First-principles data

[WO(C₆H₄O₂)(OH)₂(H₂O)](aq), distorted octahedral, singlet, ligand bound by 2 phenolic O; ligand, in any protonation state: catecholate by B3LYP-D4/C-PCM with no outer waters => bond length from W to the ligand's phenolic O 1.989 Å, bond length from W to oxo 1.718 Å, bond length from W to hydroxide 1.900 Å, bond length from W to water 2.397 Å